compound & case & theory & remark & uncorrected E$_{add}$(H) relative to the stoichiometric interface and H$_{2}$ at 0 K [eV per H added] \\
\hline
orthorhombic (Pca2_1) HfO$_{2}$(001) ferroelectric capacitor with W(110) electrodes at zero bias & 8 cation planes thick, bcc W strained to fit the film, abrupt single-domain model, polarization counted from cubic fluorite, with 1/2 H added for each outermost cation at its top interface, polarized toward the top interface & r²SCAN+rVV10 & not checked against measurements; includes any change in the interface's reconstruction & -0.71 \\